Formula  Case  Functional  Remark  Result
TaCl5 adsorbed on Ge(100)-(2×1), with one H on each dimer atom  coverage 0.78 per nm², intact  rev-vdW-DF2//r²SCAN+rVV10  not checked against measurements  adsorption energy E_ads (negative = exothermic) -0.75 eV
atomic Cl adsorbed on amorphous HfO2 with 6.7 F per nm²  at an adsorbate coverage of 0.84 per square nanometre  rev-vdW-DF2//r²SCAN+rVV10  not checked against measurements; one small patch, and a learned potential made the glass; the surface is metastable, as it has a lower form  adsorption energy E_ads (negative = exothermic) -1.26 eV; adsorption energy per half Cl2 molecule consumed, free Cl2 as reference 0.15 eV
(3-aminopropyl)triethoxysilane adsorbed on Ru(0001), with a quarter layer of O in hcp hollows (2×2)  coverage 0.57 per nm², intact  r²SCAN+rVV10  not checked against measurements  adsorption energy E_ads (negative = exothermic) -2.89 eV
AlCl3 on GaN(0001) with 0.75 Cl per top Ga atom  0.95 intact molecules per nm²  r²SCAN+rVV10  not checked against measurements; the slab has an unscreened polarization field; counts from the monomer, though the vapour can be largely dimers  adsorption energy E_ads (negative = exothermic) -0.58 eV
atomic Cl adsorbed on Si0.5Ge0.5(100)-(2×1), with one Cl on each dimer atom  at an adsorbate coverage of 0.82 per square nanometre  r²SCAN+rVV10  not checked against measurements; distant slab atoms move, so it may depend on the cell's size; one random arrangement of the alloy; a bond of the surface opens  adsorption energy E_ads (negative = exothermic) -1.91 eV; adsorption energy per half Cl2 molecule consumed, free Cl2 as reference -0.60 eV
dicobalt hexacarbonyl tert-butylacetylene adsorbed on bare Mo(110)  coverage 0.65 per nm², intact  r²SCAN+rVV10  this method missed its lab check; partly dissociated, with a bond stretched by over 18%  adsorption energy E_ads (negative = exothermic) -9.26 eV
BuSH adsorbed on β-Si3N4(0001) with 6.0 NH2 and 6.0 NH per nm²  coverage 0.67 per nm², intact  RPBE-D3//r²SCAN+rVV10  not checked against measurements  adsorption energy E_ads (negative = exothermic) -0.54 eV
O2 precursor or reactant on a fluorinated α-Al2O3(0001) surface with 15.3 bridging fluorine atoms per nm²  0.73 intact molecules per nm²  rev-vdW-DF2//r²SCAN+rVV10  not checked against measurements  adsorption energy E_ads (negative = exothermic) -0.08 eV